First-principles data

## HgZnS2 (P3m1)
PET-OMat-S (machine-learned potential) results
shear modulus (Hill average): 23.68 GPa
Young's modulus (Hill average): 62.51 GPa
elastic constant C11: 84.44 GPa
elastic constant C12: 42.12 GPa
elastic constant C13: 39.14 GPa
elastic constant C33: 113.6 GPa

## rhombohedral Dy$_2$PrFe$_6$Ni$_3$ (R$\bar{3}$m, #166)
PBE results
volume: 15 Å³ per atom

## monoclinic Sc$_2$In$_3$GaN$_6$ (Cm, #8), +2.4% (001) biaxial strain
PBEsol results
volume: 12 Å³ per atom

## YTaO4 (Cmmm)
HSE06 results
calculated band gap: 3.9 eV
experimental value: YTaO4 (phase not stated): optical gap 5.0 eV (luminescence excitation spectrum)

## rhombohedral Hg$_4$SnSe$_4$Te (R3m, #160), fixed Cd$_4$SnSe$_4$Te cell
PBE results
mean distance to the nearest neighbour: 2.871 Å
mean distance from the Hg site to its 6 nearest neighbours: 2.935 Å

## La2NiSiO6 (P4/mmm)
PET-OMat-S (machine-learned potential) results
bulk modulus: 175 GPa

## tetragonal ordered In$_{0.5}$Ga$_{0.5}$Te (I4/mcm, #140), +2.4% uniaxial strain parallel to [001]
PBEsol results
calculated band gap: 0.0 eV

## rhombohedral BeZnS$_2$ (R3m, #160), +3% (0001) biaxial strain
PBEsol results
calculated band gap: 2.9 eV